amorphous InGaZnO4 (cooled at 270 K/ps), In atom (with a share of the trapped electrons; neighbours O at 2.12, 2.15, 2.26 and 2.54 Å; nearest metal Zn at 2.72 Å; 1.92 Å from the defect) at an O vacancy (charge 0; the missing O was bonded to 2 In and 1 Zn; nearest metals Zn at 1.7 Å, In at 1.9 Å, In at 2.4 Å, Zn at 2.9 Å and Zn at 3.1 Å)
functional: r2SCAN
remark: not checked against measurements; a learned potential made the glass; with the core hole its sign may differ
initial-state In 1s core-level binding energy shift relative to the In average in the defect-free film: 0.11 eV
In 1s BE shift (initial state only, same atom, defective minus pristine): 0.41 eV